Calculated properties

Within GGA-PBE, the N(C) defect (next to 1 Hf and 3 Si) in HfSiC2 (space group R3m) (1 in 14) (remark: doubtful: it includes the strain energy of another functional's geometry) is found to have an energy of substitution of -0.95 eV.
InAlO3 (space group P1) was studied in HSE06@PBE, where its computed maximum gap around the Fermi energy equals 3.350 eV and its computed gap between the highest occupied and lowest unoccupied levels equals 3.350 eV.
ZrTiSi2 (space group P21/m) was studied in DFT-LDA, where its N(E) within ~0.2 eV of E_F equals 0.293 states/eV per atom.
Within GGA-PBEsol, a neutral La vacancy in LaPb3 (space group P4/mmm) (under +1% of biaxial strain in the (001) plane, 32-atom cell) is found to have a N(E) within ~0.4 eV of E_F of 0.571 states/eV per atom.